Calculated properties

Task: estimate the LAK on r2SCAN geometries result for a Zn atom (neighbours O at 1.86, 1.87 and 1.89 Å; nearest metal Ga at 2.75 Å; 2.62 Å from the defect) at an O vacancy (charge +2; the missing O was bonded to 1 In and 2 Zn; nearest metals Zn at 2.6 Å, Zn at 2.7 Å, In at 3.1 Å, Zn at 3.5 Å and Ga at 3.6 Å) in a-InGaZnO4 (cooling rate 270 K/ps) (remark: such values missed their lab check; a learned potential made the glass; includes a lasting rearrangement of the glass).
Answer: C_Q(⁶⁷Zn) 50.2 MHz and asymmetry parameter of the nuclear quadrupole interaction 0.35

Task: estimate the r2SCAN result for a Zn atom (bonded to 3 O at 1.87 to 1.96 Å) in amorphous oxide with a metal composition of In:Ga:Zn = 1:3:6 (defect-free, quenched sample 2) (remark: such values missed their lab check; a learned potential made the glass).
Answer: C_Q(⁶⁷Zn) 50.0 MHz and asymmetry parameter of the nuclear quadrupole interaction 0.60

Task: estimate the LAK on r2SCAN geometries result for a Zn atom (bonded to 4 O; 3.75 Å from the defect) at an O vacancy holding one H (charge -1; as H on metal; the missing O was bonded to 1 In, 1 Ga and 1 Zn; nearest metals In at 1.7 Å, In at 2.0 Å, In at 2.3 Å, Zn at 2.3 Å and Zn at 3.7 Å) in amorphous oxide with a metal composition of In:Ga:Zn = 5:1:6 (remark: such values missed their lab check; a learned potential made the glass; the structure isn't a minimum in HSE06; metals trap two of the electrons, and in HSE06 such forms are almost never as stable as charge +1).
Answer: C_Q(⁶⁷Zn) -15.0 MHz

Task: estimate the r2SCAN with semicore states result for a Zn atom (bonded to 4 O at 1.94 to 2.00 Å) in amorphous oxide with a metal composition of In:Ga:Zn = 5:1:3 (defect-free, quenched sample 3) (remark: such values missed their lab check; a learned potential made the glass).
Answer: C_Q(⁶⁷Zn) 13.2 MHz

Q: What does r2SCAN give for a Zn atom (bonded to 4 O; 3.45 Å from the defect) at an O vacancy (charge 0; the missing O was bonded to 2 In and 2 Zn; nearest metals In at 1.7 Å, Zn at 2.2 Å, In at 2.4 Å, Zn at 2.6 Å and Zn at 3.3 Å) in amorphous InZnO_x (In/Zn = 2/1) (remark: such values missed their lab check; a learned potential made the glass)?
A: The C_Q(⁶⁷Zn) is 32.8 MHz and the asymmetry parameter of the nuclear quadrupole interaction is 0.57.

Q: What does LAK on r2SCAN geometries give for a Zn atom (bonded to 4 O; 3.89 Å from the defect) at interstitial H (charge -1; as a hydroxyl; nearest metals In at 2.6 Å, In at 2.7 Å, In at 2.7 Å, Zn at 2.9 Å and Zn at 3.1 Å) in amorphous InZnO_x (In/Zn = 1/1) (remark: such values missed their lab check; a learned potential made the glass; metals trap two of the electrons, and in HSE06 such forms are almost never as stable as charge +1; includes a lasting rearrangement of the glass)?
A: The C_Q(⁶⁷Zn) is 38.1 MHz.

Q: What does LAK on r2SCAN geometries give for a Zn atom (bonded to 4 O; 3.79 Å from the defect) at interstitial H (charge -1; as a hydroxyl; nearest metals Zn at 2.5 Å, Zn at 2.6 Å, Ga at 2.9 Å, In at 3.4 Å and Ga at 3.5 Å) in amorphous oxide with a metal composition of In:Ga:Zn = 1:1:2 (remark: such values missed their lab check; a learned potential made the glass; metals trap two of the electrons, and in HSE06 such forms are almost never as stable as charge +1)?
A: The C_Q(⁶⁷Zn) is -23.9 MHz.

Q: What does r2SCAN give for a Zn atom (bonded to 4 O; 2.92 Å from the defect) at an O vacancy (charge 0; the missing O was bonded to 2 In and 2 Zn; nearest metals Zn at 1.6 Å, Zn at 1.8 Å, In at 1.9 Å, In at 2.8 Å and Zn at 2.9 Å) in amorphous InZnO_x (In/Zn = 1/3) (remark: such values missed their lab check; a learned potential made the glass)?
A: The C_Q(⁶⁷Zn) is 34.8 MHz and the asymmetry parameter of the nuclear quadrupole interaction is 0.68.

Q: What does LAK on r2SCAN geometries give for a Zn atom (bonded to 4 O at 1.89 to 2.06 Å) in amorphous GaZnO_x (Ga/Zn = 2/1) (defect-free, quenched sample 2) (remark: such values missed their lab check; a learned potential made the glass)?
A: The C_Q(⁶⁷Zn) is 23.8 MHz.

Task: estimate the HSE06 on r2SCAN geometries result for a Zn atom (bonded to 4 O; 2.50 Å from the defect) at an O vacancy holding two H (charge +2; as one H on metal and a hydroxyl; the missing O was bonded to 1 In and 3 Zn; nearest metals Zn at 1.9 Å, Zn at 2.2 Å, In at 2.3 Å, Zn at 2.8 Å and Zn at 3.1 Å) in amorphous InZnO_x (In/Zn = 1/5) (remark: such values missed their lab check; a learned potential made the glass).
Answer: C_Q(⁶⁷Zn) -21.7 MHz

Q: What does r2SCAN give for a Zn atom (bonded to 4 O; to 5 O without the defect; 2.53 Å from the defect) at an O vacancy (charge 0; the missing O was bonded to 2 In, 1 Ga and 1 Zn; nearest metals In at 1.8 Å, In at 1.9 Å, Ga at 2.2 Å, Zn at 2.5 Å and Ga at 3.6 Å) in amorphous oxide with a metal composition of In:Ga:Zn = 1:3:2 (remark: such values missed their lab check; a learned potential made the glass)?
A: The C_Q(⁶⁷Zn) is 17.7 MHz and the asymmetry parameter of the nuclear quadrupole interaction is 0.63.

Q: What does LAK on r2SCAN geometries give for a Zn atom (bonded to 4 O; 3.70 Å from the defect) at an O vacancy (charge +2; the missing O was bonded to 4 Zn; nearest metals Zn at 2.4 Å, Zn at 2.5 Å, Zn at 2.5 Å, Zn at 2.7 Å and Zn at 3.6 Å) in amorphous GaZnO_x (Ga/Zn = 1/5) (remark: such values missed their lab check; a learned potential made the glass)?
A: The C_Q(⁶⁷Zn) is 19.8 MHz.

Q: What does LAK on r2SCAN geometries give for a Zn atom (neighbours O at 1.87, 1.93 and 1.96 Å; nearest metal Zn at 3.13 Å; 2.93 Å from the defect) at interstitial H (charge +1; as a hydroxyl; nearest metals Zn at 2.3 Å, Ga at 2.4 Å, Zn at 2.9 Å, Zn at 3.0 Å and In at 3.0 Å) in amorphous In-Ga-Zn oxide (In:Ga:Zn = 2:1:1) (remark: such values missed their lab check; a learned potential made the glass; the structure isn't a minimum in HSE06)?
A: The C_Q(⁶⁷Zn) is 51.4 MHz and the asymmetry parameter of the nuclear quadrupole interaction is 0.25.

Task: estimate the r2SCAN result for a Zn atom (bonded to 5 O at 1.95 to 2.45 Å) in amorphous oxide with a metal composition of In:Ga:Zn = 4:2:3 (defect-free, quenched sample 3) (remark: such values missed their lab check; a learned potential made the glass).
Answer: C_Q(⁶⁷Zn) 16.3 MHz and asymmetry parameter of the nuclear quadrupole interaction 0.74

Q: What does r2SCAN give for a Zn atom (bonded to 4 O and 1 H; to 4 O without the defect; 1.86 Å from the defect) at interstitial H (charge -1; as H on metal; nearest metals Zn at 1.6 Å, Zn at 1.9 Å, Zn at 2.8 Å, Zn at 3.0 Å and In at 3.1 Å) in amorphous In-Ga-Zn oxide (In:Ga:Zn = 2:1:3) (remark: such values missed their lab check; a learned potential made the glass; the structure isn't a minimum in HSE06; usually not the lowest form at this charge)?
A: The C_Q(⁶⁷Zn) is -17.9 MHz and the asymmetry parameter of the nuclear quadrupole interaction is 0.69.

Task: estimate the LAK on r2SCAN geometries result for a Zn atom (bonded to 4 O; to 5 O without the defect; 2.35 Å from the defect) at an O vacancy holding one H (charge -1; as H on metal; the missing O was bonded to 1 In, 1 Ga and 1 Zn; nearest metals Ga at 2.0 Å, In at 2.1 Å, Zn at 2.4 Å, In at 3.2 Å and Zn at 3.5 Å) in amorphous oxide with a metal composition of In:Ga:Zn = 1:1:4 (remark: such values missed their lab check; a learned potential made the glass; it may ionize in a larger cell; metals trap two of the electrons, and in HSE06 such forms are almost never as stable as charge +1; the sign means little, as η is near 1).
Answer: C_Q(⁶⁷Zn) 16.4 MHz

Q: What does r2SCAN give for a Zn atom (bonded to 4 O at 1.90 to 2.08 Å) in amorphous oxide with a metal composition of In:Ga:Zn = 1:2:1 (defect-free, quenched sample 4) (remark: such values missed their lab check; a learned potential made the glass)?
A: The C_Q(⁶⁷Zn) is -24.0 MHz and the asymmetry parameter of the nuclear quadrupole interaction is 0.25.